Simulation summary

crystal & space group & theory & result \\
\hline
Ca3Cu4Ga2 & C2/m & r2SCAN & electric field gradient V$_{zz}$ at Ga 6.51 ×10²¹ V/m²; electric field gradient asymmetry η at the gallium nucleus 0.30; magnitude of C$_Q$(Ga) 26.9 MHz; highest-frequency Ga NQR line 13.7 MHz \\
SrMg$_2$P$_2$ & P$\bar{3}$m1, No. 164 & HSE06 & theoretical direct band gap 2.99 eV; theoretical band-gap energy (incl. SOC) 2.09 eV \\
Na2MgSn & P63/mmc & r2SCAN shifted to the HSE06 gap & index of refraction at 589 nm for light polarized perpendicular to the c-axis 4.94; refractive index at 589 nm for light polarized along c 3.31 \\
Na2Zn3ScF12 & R-3m & HSE06 & theoretical electronic band gap 0.00 eV \\
La$_2$MgCu$_3$Zn$_4$ & P$\bar{4}$m2, No. 115 & r2SCAN & K$_0$ 71 GPa \\
Y2GaBi & Cmcm & r2SCAN+rVV10 & small-sphere absorption in water over the 400–700 nm range 15 μm²/μm³; small-sphere absorption in water over the 700–1350 nm range 5.7 μm²/μm³ \\
Eu(BF$_4$)$_2$ & C2/m, No. 12 & r2SCAN & K$_0$ 51 GPa \\
Ag$_2$CuRhO$_4$ & P2/m, No. 10 & r2SCAN & K/μ 4.04; longitudinal sound velocity 5.22 km s⁻¹; sound velocity v$_T$ (shear mode) 2.25 km s⁻¹; Debye sound velocity v$_D$ 2.54 km s⁻¹; T$_{Debye}$ 329 K; κ$_{min}$ 1.0 W m-1 K-1 \\
Ca$_3$Ni$_7$Pt$_2$ & R$\bar{3}$m, No. 166 & r2SCAN & site-resolved magnetic moment (Pt) 0.16 Bohr magnetons \\
CaMnOSe & Cmc2$_1$, No. 36 & r2SCAN & second-order elastic constant C$_{11}$ 111 GPa; second-order elastic constant C$_{12}$ 53.9 GPa; second-order elastic constant C$_{13}$ 32.8 GPa; second-order elastic constant C$_{22}$ 93.9 GPa; second-order elastic constant C$_{23}$ 40.3 GPa; second-order elastic constant C$_{33}$ 128 GPa \\
ZnTa2O6 & C2/m & r2SCAN & second-order elastic constant C$_{44}$ 32.9 GPa; second-order elastic constant C$_{55}$ 70.0 GPa; second-order elastic constant C$_{66}$ 36.7 GPa; second-order elastic constant C$_{15}$ 7.9 GPa; second-order elastic constant C$_{25}$ -22.1 GPa; second-order elastic constant C$_{35}$ -3.6 GPa \\
NiAsSe & Pca2$_1$, No. 29 & r2SCAN & density of electronic states at ε$_F$ 0.54 per eV per atom \\